DFT results

We ran optB88-vdW//r2SCAN+rVV10 on the reaction Si-H* + RuO4 → Si-(RuO4·H)* on α-cristobalite SiO2(101) slab with 4.9 Si-H terminations per nm² of surface (1.63 nm² of surface per supercell) (remark: r2SCAN+rVV10 missed its lab check on barriers) and found that its apparent barrier (transition state vs. separated reactants) is 0.07 eV.
We ran rev-vdW-DF2//r2SCAN+rVV10 on the reaction [C6H5N]H* + WOCl4 → [C6H5N]WOCl3* + HCl at a full inhibitor layer of aniline (bound by aniline → C6H6N* + ½ H2; 4.5 per nm²), less one molecule per cell, on bare TiN(100) slab (1.78 nm² of surface per supercell) (remark: not checked against measurements) and found that its ΔE_r for non-interacting reactants going to non-interacting products is -2.18 eV.
When the reaction SiH2(NEt2)2 → C8H21N2Si* + H* (by C-H scission; SiH2(NEt2)2 = bis(diethylamino)silane) at a full inhibitor layer of butanethiol (bound by BuSH → C4H9S* + ½ H2; 5.7 per nm²) on pristine Ru(0001) (1.57 nm² of surface per supercell) is calculated with r2SCAN+rVV10 (remark: an unconfirmed saddle; the inhibitors move aside, over an unknown barrier), the net Bader charge of the reacting Ru atom at the TS is 0.13 e, the net Bader charge of the reacting C atom at the TS is -0.17 e and the net Bader charge of the reacting H atom at the TS is -0.07 e.
We ran transition-state theory on r2SCAN+rVV10 on the reaction [C4H10O3Si]H* + Hf(NMe2)4 → [C4H10O3Si]Hf(NMe2)3* + HNMe2 (Hf(NMe2)4 = tetrakis(dimethylamido)hafnium) at a full inhibitor layer of butyltrihydroxysilane (bound by Si(nBu)(OH)3 + OH* → SiC4H11O3* + H2O; 4.2 per nm²), less one molecule per cell, on non-crystalline HfO2 with 6.7 surface OH groups per square nanometer (10 Pa gas pressure, 1.19 nm² cell) (remark: not checked against measurements; one patch of a glass that a learned potential made; the reference layer relaxed to a lower form; with estimated vibrations) and found that its Arrhenius activation energy of the surface reaction starting from the adsorbed state at 250 °C is 0.09 eV, its base-10 logarithm of the Arrhenius A factor for reaction from the adsorbed precursor state in s⁻¹ at 250 °C is 10.4, its decadic logarithm of the rate coefficient in s⁻¹ for reaction out of the adsorbed state at 250 °C is 9.5, its log10(k_rev/s⁻¹) at 250 °C is 6.9 and its log10 of the reaction probability at 250 °C is -1.2.
When the reaction O-H* + Ru(tmm)(CO)3 → O-Ru(CO)3(tmm·H)* (Ru(tmm)(CO)3 = tricarbonyl(trimethylenemethane)ruthenium) on Si0.5Ge0.5(100) terminated with OH on the Si atom and H on the Ge atom of every dimer, on alternate sides of the row (10 Pa gas pressure, 1.22 nm² cell) is calculated with transition-state theory on HSE06-D3(BJ)//r2SCAN+rVV10 (remark: r2SCAN+rVV10 missed its lab check on sticking probabilities; a lower path may exist; one random arrangement of the alloy; the product can fall back, so it assumes a further step that takes 1 s; the saddle covers only part of the step; the saddle may be that of another motion), the log10(net TOF / s⁻¹) at 150 °C, without competing reactions is -7.8, the log10(net TOF / s⁻¹) at 250 °C, without competing reactions is -8.9, the log10(net TOF / s⁻¹) at 350 °C, without competing reactions is -9.8 and the log10(net TOF / s⁻¹) at 450 °C, without competing reactions is -10.4.
We ran transition-state theory on optB88-vdW//r2SCAN+rVV10 on the reaction MoO2Cl2 → MoO2Cl* + Cl* at a full inhibitor layer of aniline (bound by aniline → C6H6N* + ½ H2; 3.5 per nm²) on (110)-oriented W with a (2×1) superstructure of O in threefold hollows (one O per two surface W atoms) (10 Pa gas pressure, 1.70 nm² cell) (remark: not checked against measurements; from a constrained structure, not a true saddle; the product can fall back, so it assumes a further step that takes 1 s; the top may be a constrained point on the way into the layer; with estimated vibrations) and found that its log10(net TOF / s⁻¹) at 250 °C, without competing reactions is -17.7, its log10(net TOF / s⁻¹) at 400 °C, without competing reactions is -16.9 and its log10(net TOF / s⁻¹) at 550 °C, without competing reactions is -16.4.
We ran transition-state theory on rev-vdW-DF2//r2SCAN+rVV10 on the reaction O-H* + Ru(EtCp)(dmpd) → O-Ru(dmpd)* + EtCpH (Ru(EtCp)(dmpd) = (2,4-dimethylpentadienyl)(ethylcyclopentadienyl)ruthenium) on hydroxylated ZrO2(-111) in the monoclinic phase, with 4.5 bridging OH/nm² (10 Pa gas pressure, 1.33 nm² cell) (remark: this method missed its lab check on sticking probabilities; crowded by its periodic images) and found that its decadic logarithm of the rate coefficient in s⁻¹ for reaction out of the adsorbed state at 250 °C is -1.6.
When the reaction MoCl4* + H2 → MoHCl3* + HCl on amorphous WO3 with 4.1 OH per nm² (a model of tungsten's native oxide) on which MoCl5 has reacted with a surface O-H* to give O-MoCl4* and HCl (1.46 nm² of surface per supercell) is calculated with r2SCAN+rVV10 (remark: one patch of a glass that a learned potential made; the precursor's own reaction is doubtful), the net Bader charge of the reacting Mo atom at the TS is 2.19 e and the net Bader charge of the reacting Cl atom at the TS is -0.29 e.